| compound | space group | case | method | remark | result |
|---|---|---|---|---|---|
| PbAlTe3 | P-31m | - | rVV10 | - | density of states within about 0.2 eV of the Fermi level 0.753 states/eV per atom |
| NiSi2 | Fm-3m | +2.25% shear strain between [110] and [001] | DFT-PBEsol | - | density of states within about 0.2 eV of the Fermi level 0.301 states/eV per atom; mean Fermi velocity 6.435 10⁵ m/s; energy relative to the unstrained cell 1.543 meV/atom; shear stress 1.747 GPa |
| Sn2CdSe2Te | P3m1 | - | r2SCAN+SOC | - | density of states within about 0.2 eV of the Fermi level 0.025 states/eV per atom |
| VTi2B2 | P4/mbm | - | DFT-PBEsol | - | density of states within about 0.2 eV of the Fermi level 0.915 states/eV per atom; shear modulus (Hill average) 157.4 GPa; Young's modulus (Hill average) 379.8 GPa; elastic constant C11 425.4 GPa; elastic constant C12 116.0 GPa; elastic constant C13 123.2 GPa |
| TaSi | Pnma | +1% uniaxial strain along [001] | vdW-DF2 | - | density of states within about 0.2 eV of the Fermi level 0.597 states/eV per atom; energy relative to the unstrained cell 1.165 meV/atom; uniaxial stress, positive in tension 2.567 GPa |
| Zn2RuLa3 | P4/mmm | -2.4% biaxial strain in the (001) plane, other dimensions held | AM05 | - | density of states within about 0.2 eV of the Fermi level 1.047 states/eV per atom |
| La3Te2S | P-3m1 | at 4 GPa | hybrid DFT (HSE06) | - | density of states within about 0.2 eV of the Fermi level 0.495 states/eV per atom |
| α-FeSi2 | - | -0.8% biaxial strain in the (001) plane | SG4 | - | density of states within about 0.2 eV of the Fermi level 0.384 states/eV per atom; mean Fermi velocity 2.653 10⁵ m/s; energy relative to the unstrained cell 2.052 meV/atom; mean in-plane stress, positive in tension -3.400 GPa |
| RbZnBi | P-6m2 | - | DFT (r2SCAN) | - | density of states within about 0.2 eV of the Fermi level 0.057 states/eV per atom |
| MgMnCo2 | P4/mmm | -2.25% biaxial strain in the (001) plane | hybrid DFT (HSE06) | doubtful: it relaxed to a cell whose proportions differ from the given one's by over 8% | density of states within about 0.2 eV of the Fermi level 0.420 states/eV per atom; spin polarisation near the Fermi level -31.69 %; largest spin moment on one atom 4.079 μB; energy relative to the unstrained cell 5.485 meV/atom; mean in-plane stress, positive in tension -2.629 GPa |
| Ni5Ta | Cmmm | on the lattice of VNi5 | HISS | - | density of states within about 0.2 eV of the Fermi level 0.367 states/eV per atom |
| ordered ZrSe1.5Te0.5 | P3m1 | - | HSEsol | - | density of states within about 0.2 eV of the Fermi level 0.101 states/eV per atom |